{"formula": "Rh2TiZn", "sg": "#123", "xc": "HSE06 hybrid DFT", "stiffness matrix element C13 [GPa]": 131.0, "stiffness matrix element C33 [GPa]": 313.3, "stiffness matrix element C44 [GPa]": 89.15, "VRH Poisson's ratio": 0.299, "longitudinal sound velocity vl (polycrystalline) [km/s]": 5.871, "transverse elastic wave velocity in the polycrystal [km/s]": 3.144}
{"formula": "Ag3Hf2Pd", "sg": "#99", "xc": "DFT (PBEsol)", "remark": "without LO-TO splitting", "top zone-centre optical mode [cm-1]": 173}
{"formula": "zinc-blende TeZn", "case": "uniaxial [001] strain of +2.4%", "xc": "PBEsol+D3(BJ)", "E_strain [meV/atom]": 1.905, "longitudinal stress in uniaxial tension (+) or compression (−) [GPa]": 1.029}
{"formula": "NO2SrTa", "sg": "#99", "xc": "DFT (PBEsol)", "ΔEf [eV atom⁻¹]": -2.49}